Simulation summary

crystal  case  method  remark  result
V_O + 2 H near the a-SiO₂/a-InGaZnO₄ interface  3.1 Å from interface 2 on the amorphous InGaZnO₄ side  HISS  one site in one model; shallow levels aren't counted; the passivant doesn't stay bonded at the defect  preferred charge state for a Fermi level at the valence band top of amorphous InGaZnO₄ 4 e; equilibrium defect charge in the n-type limit, EF = EC of amorphous InGaZnO₄ 2 e
V_O–N complex near the a-Al₂O₃/a-InGaZnO₄ interface  1.2 Å from interface 1 on the amorphous Al₂O₃ side  HSE06 hybrid DFT  one site in one model; shallow levels aren't counted; the passivant doesn't stay bonded at the defect; includes a wider rearrangement of the stack; a more oxidized form may be more stable; its depth differs with its charge  preferred charge state for a Fermi level at the valence band top of amorphous InGaZnO₄ 5 e